Calculated properties

An O vacancy (charge +1; the missing O was bonded to 2 Ga and 2 Zn; nearest metals Ga at 1.9 Å, Zn at 1.9 Å, Zn at 2.5 Å, Zn at 3.0 Å and Ga at 3.1 Å) in a-GaZnO (Ga:Zn = 1:1) was studied in HSE06 hybrid DFT (remark: not checked against measurements; a learned potential made the glass), where its relative energy referenced to the average of the two adjacent charge states (if positive, not stable at any Fermi level) equals 0.36 eV.
The reaction SiH2CH3* + H* → SiH2* + CH4(g) (elimination from an adsorbed fragment; the group's CH3 leaves with the other site's H) at two bonded surface atoms (Ge-SiH2CH3 and Ge-H) on Si(110) slab with the remaining surface sites capped by H atoms (1.25 nm² supercell) was studied in HSE06-D3(BJ)//r2SCAN+rVV10 with a ωB97M-V cluster correction (remark: not checked against measurements; the path's product lies well above the lowest), where its reverse barrier height measured from the adsorbed product state equals 0.89 eV.
the reaction Mo((CH3)3CN)2(N(CH3)2)* → Mo((CH3)3CN)2* + N(CH3)2* on Mo(321) was studied in optB88-vdW//rev-vdW-DF2 (remark: this method puts whole depositions too far uphill), where its reaction energy at infinite separation of the adsorbed species equals -1.14 eV.
Within ωB97M-V without VV10//ωB97X-D3(BJ), gaseous MgF (name: magnesium monofluoride) is found to have a net dipole moment of 3.48 D.